Benchmark for Sm2O3 (P-3m1)

Lattice constant c
- calculated, GGA-PBEsol: 5.764 Å
- measured: 5.94 Å (A-type, Zr-stabilised, not pure Sm2O3)

Lattice constant a
- calculated, GGA-PBEsol: 3.744 Å
- measured: 3.778 Å (A-type, Zr-stabilised, not pure Sm2O3)